SrS3 (strontium trisulfide) (Aea2), (100) surface, S termination above SrS, from the bulk band edges by DFT-HSE06 → IP 4.90 eV
MnHfO3 (R-3), (0001) surface, ending in Mn over 3 O, from the bulk band edges by DFT-HSE06 → IP 5.46 eV
YRuO3 (Pnma), (001) surface, ending in 2 O over O, from the bulk band edges by DFT-r2SCAN → IP 4.39 eV
Sr3Ge2B6O16 (011) (P-1), O termination above SrO, from the bulk band edges by DFT-r2SCAN → IP 7.02 eV
BaLuCuFeO5 (P4mm), (103) surface, ending in O over Cu, half a plane of O and LuO, from the bulk band edges by DFT-HSE06 → IP 6.46 eV
BaSnO2 (100) (P21/c), Sn termination above O, from the bulk band edges by DFT-HSE06 → IP 4.52 eV
Ag2InGaS4 (102) (I-4), Ag2InGaS3 termination above S, from the bulk band edges by DFT-HSE06 → IP 6.50 eV
Ba2InSn (100) (P21/m), In termination above Ba, from the bulk band edges by DFT-HSE06 → IP 3.14 eV
tetracalcium phosphate (Ca4O(PO4)2), (100) surface, Ca (out of CaO) termination above Ca, O (out of CaO), 2 O and O, from the bulk band edges by DFT-r2SCAN → IP 4.93 eV
CsAu3Se2 (0001) (P-3m1), a half-occupied layer of Cs termination above Se, from the bulk band edges by r²SCAN+rVV10 → IP 3.98 eV
Co3AsO8 (11-1) (C2/m), 2 O termination above 2 Co, from the bulk band edges by r²SCAN+U → IP 7.00 eV
LiScF4 (lithium scandium tetrafluoride) (I41/a), (112) surface, F termination above F and F, from the bulk band edges by DFT-r2SCAN → IP 9.61 eV
RbHgSbSe3 (001) (P21/c), Hg termination above Se, from the bulk band edges by r²SCAN+rVV10 → IP 4.54 eV
NaSbF6 (Fm-3m), (111) surface, ending in half a plane of Na over 3 F, from the bulk band edges by DFT-HSE06 → IP 11.78 eV
Mg2CdZn2Se5 (010) (Imm2), ZnSe termination above MgSe, from the bulk band edges by r²SCAN+rVV10 → IP 6.21 eV
Mg2SnGeP4 (001) (I-4), a half-occupied layer of P termination above MgGe, from the bulk band edges by DFT-HSE06 → IP 5.98 eV